Calculated properties

r2SCAN meta-GGA run on LiSr2Pt2Al (Ibam) finished: average partial charge on lithium by Bader partitioning = 0.86 e, average partial charge on strontium by Bader partitioning = 1.31 e, average partial charge on platinum by Bader partitioning = -2.60 e, average partial charge on aluminum by Bader partitioning = 1.74 e
r²SCAN+rVV10 run on SrY6Te8 (Fm-3m) finished: average volume per atom = 31.0 A^3/atom
r2SCAN meta-GGA run on Ba6SnNb4O18 (R-3m) finished: bulk modulus = 126 GPa
r2SCAN meta-GGA run on YPd8In2 (C2/m) finished: ħω_p = 3.99 eV, rms Fermi velocity ⟨v_F²⟩^(1/2) = 4.99 ×10⁵ m/s, ρλ = 16.9 ×10⁻¹⁶ Ω m², ω_p,min = 3.65 eV, largest intraband plasma frequency = 4.22 eV, ρλ along the most favorable axis = 15.3 ×10⁻¹⁶ Ω m²
r2SCAN meta-GGA run on CmIO5 (C2/c) finished: formation energy per atom = -1.47 eV/atom
r2SCAN meta-GGA run on LaPtAs (P6_3/mmc) finished: average partial charge on lanthanum by Bader partitioning = 1.70 e, average partial charge on platinum by Bader partitioning = -1.03 e, average partial charge on arsenic by Bader partitioning = -0.67 e
r2SCAN meta-GGA run on Hf3TaC2As2 (P3m1) finished: optical absorption per unit volume of a small spherical particle in water between 400 and 700 nm = 15 μm²/μm³, optical absorption per unit volume of a small spherical particle in water between 700 and 1350 nm = 5.6 μm²/μm³
r²SCAN+U+rVV10 run on MnIrBr6 (P-31m) finished: size of the Br NMR quadrupolar coupling C_Q = 282 MHz, position of the highest-frequency peak in the bromine NQR spectrum = 156 MHz
r²SCAN + SOC run on BiHgTeI (P3m1) finished: VB spin splitting = 110 meV, valence-band spin-splitting strength α_v = 1.3 eV Å, spin-orbit-induced spin splitting in the conduction band = 140 meV, conduction band spin splitting parameter α_c = 2.2 eV Å
r2SCAN meta-GGA run on Pd5Cu4Au4 (I4/m) finished: d_NN(Pd–Cu) = 2.61 Å, d_NN(Cu–Au) = 2.66 Å
r2SCAN meta-GGA run on CeRhC2 (P43) finished: imaginary part of the dielectric constant due to interband transitions at 3 eV = 13, imaginary part of the dielectric constant due to interband transitions at 5 eV = 6.3
r2SCAN meta-GGA run on Cm4VO4Se4 (C2/m) finished: formation energy per atom = -2.66 eV/atom